With r2SCAN+D3(BJ)-ATM+SOC, we obtain for Cs substituting for K in KNaCd2Sb2 in P-3m1 (1 in 4) (remark: doubtful: it includes the strain energy of another functional's geometry) a substitution energy of -0.05 eV.
Calculations on a Pb_Si center (site 8 of 9) in Sn6GeSi9 in Cm (1-in-27 replacement) with r2SCAN+rVV10 yield a substitution energy of 0.32 eV.
With SCAN+rVV10, we obtain for Zr substituting for Sc in C14 Laves phase ScTc2 in P63/mmc (1 in 12) (remark: doubtful: it includes the strain energy of another functional's geometry) a substitution energy of -0.16 eV.
With hybrid DFT (HSE06), we obtain for Pd substituting for Ir in L12 TiIr3 in Pm-3m (1 in 24) a substitution energy of 0.35 eV.
With MACE-MPA-0 (machine-learned potential), we obtain for Ca substituting for Sn in alpha-SnS in Pnma (1 in 16) a substitution energy of -2.73 eV.
Calculations on a Si_Sn center in Ti2Sn in P6_3/mmc (1-in-12 replacement) with PET-OMat-S (machine-learned potential) yield a substitution energy of -0.69 eV.
With hybrid DFT (HSE06), we obtain for an As_P center in BaIr8P4 in P-1 (1-in-8 replacement) a substitution energy of 0.97 eV.
With hybrid DFT (HSE06), we obtain for a Hf_U center (18-fold site) in U2Ni12P7 in P-6 (1-in-4 replacement) (remark: doubtful: it includes the strain energy of another functional's geometry) a substitution energy of -0.11 eV.
Calculations on a Hf_Zr center in YZr2Zn9 in C2/m (1-in-6 replacement) with r2SCAN+SOC (remark: doubtful: it includes the strain energy of another functional's geometry) yield a substitution energy of 0.27 eV.
With optPBE-vdW, we obtain for a Ti_Hf center (13-fold site) in Hf4RhAu in P4/mmm (1-in-16 replacement) a substitution energy of 0.23 eV.
With DFT (r2SCAN), we obtain for a Sb_P center in Ga4Al2PAs5 in R3 (1-in-4 replacement) a substitution energy of 0.78 eV.
Calculations on an In_Pb center (site 1 of 2) in Pb3S2Te in C2/c (1-in-18 replacement) with BEEF-vdW (remark: doubtful) yield a substitution energy of 0.42 eV.
With DFT (r2SCAN), we obtain for a Li_Ti center in Cu3Au-type TiPt3 (1-in-8 replacement) (remark: doubtful) a substitution energy of 0.66 eV.
Calculations on a P_N center in Hf6N2O in P-31m (1-in-6 replacement) with vdW-DF3-opt1 yield a substitution energy of 2.65 eV.
Calculations on a Sn_Al center in InAlS2 in Ima2 (1-in-8 replacement) with PET-OMat-S (machine-learned potential) yield a substitution energy of 2.54 eV.
Calculations on In substituting for Zn in LaPdZnGe2 in I-4m2 (1 in 5) with hybrid DFT (HSE06) yield a substitution energy of 0.52 eV.
Calculations on an Ag_Au center in LaYAuZn in F-43m (1-in-8 replacement) with r2SCAN-L (remark: doubtful: it includes the strain energy of another functional's geometry) yield a substitution energy of 1.05 eV.
Calculations on a Te_S center (site 4 of 4) in K4PdP2S8 in P-1 (1-in-16 replacement) with r2SCAN+rVV10 (remark: doubtful: it includes the strain energy of another functional's geometry) yield a substitution energy of 1.06 eV.
With DFT (LDA), we obtain for Pd substituting for Ir in Ir2CuZn5 in I4/mmm (1 in 8) (remark: doubtful: it includes the strain energy of another functional's geometry) a substitution energy of -0.53 eV.
With r2SCAN+rVV10, we obtain for Sc substituting for Zr in Ba3Zr2PbO9 in P-3m1 (1 in 6) a substitution energy of 2.79 eV.
With DFT-PBEsol, we obtain for Pd substituting for Cu in IrCoCuSi in F-43m (1 in 8) a substitution energy of 1.00 eV.
With hybrid DFT (HSE06), we obtain for Si substituting for P (site 1 of 2) in NaYP2O7 in P21 (1 in 8) a substitution energy of 1.88 eV.
Calculations on Si substituting for Al (site 1 of 6) in Al2AsSb in Pm (1 in 12) with r2SCAN+D4 (remark: doubtful: it includes the strain energy of another functional's geometry) yield a substitution energy of 1.79 eV.
With hybrid DFT (HSE06), we obtain for As substituting for Se (4-fold site) in Cr4TiSe8 in P-3m1 (1 in 16) a substitution energy of 1.55 eV.